a-SiO₂ with a surface OH coverage of 4.1 per nm², reaction O-H* + RuCp2 → O-Ru(C5H5)* + CpH (RuCp2 = bis(cyclopentadienyl)ruthenium) at a full inhibitor layer of butylphosphonic acid (bound by BuPO3H2 + OH* → PC4H10O3* + H2O; 3.4 per nm²), less one molecule per cell,, 1.45 nm² slab cell, gas phase at 10 Pa; transition-state theory on optB88-vdW//r²SCAN+rVV10 (remark: not checked against measurements; an unconfirmed saddle; one patch of a glass that a learned potential made; the slab has a lower form; with estimated vibrations); log10 of the rate constant from the adsorbed state in s⁻¹ at 250 °C -9.4
triclinic HZO in P1̄, Mg_Zr defect, chemically ordered alloy; DD-RSH-CAM; (2+/+) defect level above the top of the valence band 1.13 eV; (2+/+) defect level below the bottom of the conduction band 5.39 eV; (+/0) defect level above the top of the valence band 1.67 eV; donor ionization energy (+/0) 4.85 eV; (0/2−) defect level above the top of the valence band 2.07 eV; (0/2−) defect level below the bottom of the conduction band 4.45 eV
zinc-blende phase of GaN in which zinc substitution for 12.5% of the cations is compensated by vacancies on 4.17% of the nitrogen sublattice, zero external stress, random alloy modelled by one Ga₄₂Zn₆N₄₆ SQS; r2SCAN (remark: not checked against measurements); a lattice parameter 4.528 angstrom
lone Cu atom on a substrate-free pristine 1T-PtS₂ single layer; RPBE on r²SCAN+rVV10 geometries (remark: the same calculation in r2SCAN+rVV10 missed its lab check); binding energy at the global-minimum site with respect to the free atom, positive if bound 1.28 eV; transition-state energy for penetration relative to the free atom 1.11 eV
amorphous HfO2 with 6.7 OH per nm², reaction Hf(NMe2)4 → HfC8H24N4(H)* (in which the surface's O-H bond parts, with what it took from the surface in brackets; Hf(NMe2)4 = tetrakis(dimethylamido)hafnium) at a full inhibitor layer of chlorotrimethylsilane (bound by SiMe3Cl + H* → SiC3H9* + HCl; 2.5 per nm²), 1.19 nm² cell; optB88-vdW//r²SCAN+rVV10 (remark: not checked against measurements; a product has no bond to the surface, and might desorb; one patch of a glass that a learned potential made); reaction energy from the separated reactants to the adsorbed products -1.02 eV
bare (0001) face of ruthenium, reaction Ru(EtCp)2 → C14H17Ru* + H* (by C-H scission; Ru(EtCp)2 = bis(ethylcyclopentadienyl)ruthenium) at a full inhibitor layer of hexamethyldisilazane (bound by SiMe3(NHSiMe3) → Si2C6H18N* + ½ H2; 1.9 per nm²), less one molecule per cell,, 1.57 nm² slab cell, gas phase at 10 Pa; transition-state theory on optB88-vdW//r²SCAN+rVV10 (remark: not checked against measurements; a higher saddle may lie on the way; assumes that the H is carried off; other bonds change too; with estimated vibrations); log10 of the net rate per site in s⁻¹ at 150 °C, ignoring competing reactions 4.2; log10 of the net rate per site in s⁻¹ at 250 °C, ignoring competing reactions 4.1; log10 of the net rate per site in s⁻¹ at 350 °C, ignoring competing reactions 4.1
H/Si(110), reaction AsH3(g) + H* → AsH2* + H2(g) (exchange with a surface group; the two bonds swap partners) at a surface Si atom, periodic surface cell, 1.25 nm²; transition-state theory on HSE06-D3(BJ)//r²SCAN+rVV10 (remark: not checked against measurements); log10 of the gas-surface reaction rate in s⁻¹ per free site at a reactant gas pressure of 1 Torr and 400 °C -11.0; log10 of the gas-surface reaction rate in s⁻¹ per free site at a reactant gas pressure of 1 Torr and 600 °C -7.7; log10 of the gas-surface reaction rate in s⁻¹ per free site at a reactant gas pressure of 1 Torr and 800 °C -5.6; log10 of the gas-surface reaction rate in s⁻¹ per free site at a reactant gas pressure of 1 Torr and 1000 °C -4.1; base-10 logarithm of the rate constant (s⁻¹) at 400 °C, with the adsorbed state as the initial state -3.0
one adsorbed manganese atom at a step with a triangular microfacet (B type) on the (111) surface of copper; transition-state theory on r²SCAN+rVV10 (remark: this method missed its lab check on barriers; only a scale, as the barrier is under 3 kT); terrace hopping rate per path at 25 °C 5.3e+11 s⁻¹; terrace hopping rate per path at 100 °C 6.6e+11 s⁻¹; terrace hopping rate per path at 250 °C 8.5e+11 s⁻¹; terrace hopping rate per path at 400 °C 9.8e+11 s⁻¹
bare CoSi2(111), ending in a Si-Co-Si trilayer, N atom (bonded to O, and to 2 Si and Co of the surface) of intact adsorbed NO, coverage 0.91 per nm²; RPBE ΔSCF on r²SCAN+rVV10 geometries (remark: its lab check passed, but had no case like this); N 1s core-level binding energy relative to E_F (calibrated against one experimental peak) 398.95 eV
gaseous nOctSH, name: 1-octanethiol; B2GP-PLYP-D3(BJ)//ωB97X-D3(BJ) (remark: not checked against measurements; the ion is at best metastable); EA_ad (anion is a loosely bound fragment complex) -0.50 eV; vertical detachment energy (VDE) of the anion as a loosely bound fragment complex 2.53 eV
t-phase Hf₀.₅Zr₀.₅O₂ (space group P42/nmc) with 6.25 cation% Ti, in-plane lattice fixed to the polar phase's (111) plane at -2% biaxial strain, most stable orientation of this phase, one Hf₁₅Zr₁₅Ti₂O₆₄ special quasirandom structure; LDA (remark: not checked against measurements; the tetragonal cell is distorted, and is tetragonal only on average); mean high-frequency relative permittivity 5.36
OH/H-terminated Si₀.₅Ge₀.₅(100) (OH on Si and H on Ge in each dimer, alternating sides of the row), etch step (*Ge)(*GeH)(*Si)Si(OH) + HBr(g) → (*Ge)(*GeH)(*Si)SiBr + H2O(g) (HBr replacing OH), reactant geometry at Si: r(Si–O) = 1.66, r(Si–Si) = 2.36, r(Si–Ge) = 2.40 and 2.47 Å, scissile bond 1.66 Å, A_cell = 1.22 nm²; r²SCAN+rVV10 (remark: not checked against measurements; one random arrangement of the alloy); E_ads = E(surface + reactant) − E(surface) − E(reactant) -0.47 eV; reaction energy from separated reactants to separated products -0.30 eV; energy of reaction from infinitely separated reactants to surface-bound products prior to desorption -0.71 eV; desorption energy of the gas-phase product 0.41 eV
surface reaction HCN* → CN* + H* on the Si-terminated IrSi(011) surface (axes b < a < c); RPBE//rev-vdW-DF2; E_TS − E_IS, with the adsorbed reactant as initial state 1.06 eV; apparent activation barrier, referenced to the gas-phase reactant 0.39 eV
P42/nmc HfO₂ containing 12.5 cation% Gd, 6.25 cation% Ge and compensating vacancies on 3.12% of O sites, zero external stress, random alloy modelled by one Hf₂₆Gd₄Ge₂O₆₂ SQS; r²SCAN+rVV10 (remark: not checked against measurements; the tetragonal cell is distorted, and is tetragonal only on average); smallest pseudocubic lattice constant 5.085 angstrom; middle pseudocubic lattice parameter 5.126 angstrom; length of the longest pseudocubic cell edge 5.131 angstrom
gaseous ZrCl2Br2, name: dibromodichlorozirconium; binary-encounter-Bethe (BEB) theory on Hartree-Fock orbitals with an ωB97M-V threshold (remark: not checked against measurements; Hartree-Fock's electronic state may differ from DFT's); electron-impact TICS at 12 eV 0.135 Å²; electron-impact TICS at 15 eV 2.04 Å²; electron-impact TICS at 20 eV 6.60 Å²; electron-impact TICS at 30 eV 12.0 Å²; electron-impact TICS at 50 eV 16.1 Å²; electron-impact TICS at 70 eV 16.7 Å²
gaseous PtMe3(OH)⁻, doublet, in loosely held pieces, anion of: hydroxotrimethylplatinum; ωB97X-D3(BJ); Hirshfeld charge of the platinum atom -0.11 e; net Hirshfeld spin population at the Pt site 0.81
pyridine adsorbed on bare wurtzite ZnO(10-10), non-dissociative adsorption, θ = 0.75 nm⁻²; r²SCAN+rVV10; surface preparation energy (distortion to the adsorption geometry) 0.25 eV; deformation energy of the adsorbate 0.04 eV; adsorbate-surface interaction energy E_int at the adsorbed geometry -1.81 eV; adsorption energy contribution from nonlocal vdW correlation -0.26 eV
parallel bilayer of H-WTe2 on H-MoTe2 midway between AbA BcB and AbA CaC stacking, anion positions in capital letters, lowest plane first, strained to remove the lattice mismatch; r²SCAN+rVV10 (remark: not checked against measurements); relative energy with respect to AbA BcB stacking 17.13 meV per unit cell; interlayer spacing d (between the facing atomic planes) 3.715 angstrom; electrostatic potential jump from the vacuum below to the vacuum above 31.7 mV
amorphous InGaZnO₄ with a low mass density of 4.75 g cm⁻³, O atom (bonded to 2 Ga and 1 Zn at 1.81 to 1.98 Å), sample 5, generated by quenching, no defect introduced; r2SCAN (remark: such values missed their lab check; a learned potential made the glass); nuclear quadrupole coupling constant C_Q of ¹⁷O 5.29 MHz; EFG asymmetry parameter η 0.53
[Ga(H₂O)₆]^3+ + N₂H₄ <=> [Ga(N₂H₅)(OH)(H₂O)₄]^3+ + H₂O (aqueous), ligand, in any protonation state: hydrazine; PBE0-D3(BJ)/SMD//B3LYP-D4 with no outer waters (remark: the same calculation in ωB97M-V/SMD missed its lab check; the method's mean absolute error on like measurements is 8.8 log units); lg K for complex formation at 25 °C 8.4
BH(OH) + H⁺ + 2e⁻ channel in the electron ionization of gas-phase BH₂(OH); CCSD(T)//ωB97X-D3(BJ) (remark: not checked against measurements); thermochemical threshold at 0 K 18.03 eV
a 4-atom Au cluster on bare TiN(100), unreacted with the surface; r²SCAN+rVV10 (remark: this method missed its lab check; a larger cell may hold a lower, longer shape); energy of the heaped or upright form less the flat-lying form 1.01 eV
O vacancy in the vicinity of the a-Al₂O₃/a-HfO₂ interface, 0.1 Å into the amorphous Al2O3 from interface 1, total charge 0, reaction: the O vacancy + H2 → 2 H on its cations; RPBE + transition-state theory with a kT/h prefactor (remark: one path at one site in one model; more than one step, with one saddle converged; a lower spin state wasn't relaxed; not checked against measurements); log10 of the ZPE-corrected forward rate constant in s⁻¹ at 125 °C 1.7; log10 of the ZPE-corrected forward rate constant in s⁻¹ at 400 °C 6.5; log10 k_r (s⁻¹, ZPE-corrected, T = 125 °C) -8.9; log10 k_r (s⁻¹, ZPE-corrected, T = 400 °C) 0.3
Si-O cleavage by aqueous HF/H₃PO₄ in a Si(OSiH₃)₃-OH cluster representing SiO₂, reactants plus 3 explicit H2O, preformed etchant complex conc. 1 M, associative mechanism; LC-ωPBE-D3(BJ)/SMD//B3LYP-D4 (remark: this method missed its lab check); Gibbs energy ΔG of the post-reactive complex relative to the reactants at infinite separation (25 °C) 24.1 kJ mol⁻¹